## 4H-SiC, missing C atom neighboring a vanadium-on-Si substitution, 4H polytype, charge +2, spin 1/2, on the hexagonal site of C and the quasi-cubic site of Si, about Cs symmetry, nucleus: V with 3 C at 1.93 to 2.06 Å, part of the defect and with the most spin
DD-PBE0 on HSE06 geometries results
remark: transition-metal guests' couplings missed their lab check; the orbital term is left out, and may be large
Fermi contact contribution to the ⁵¹V hyperfine coupling: -56.3 MHz
vanadium-51 axial hyperfine parameter b (with A∥ = a + 2b): -77.2 MHz